{"formula": "defect chalcopyrite ZnGa2S4", "sg": "I-4", "case": "(100) surface", "xc": "r2SCAN+rVV10", "surface energy per unit area [J/m2]": 0.77}
{"formula": "Hf2LiMgSb2", "sg": "P-4m2", "case": "(111) surface", "xc": "DFT (PBE)", "surface energy per unit area [J/m2]": 0.60}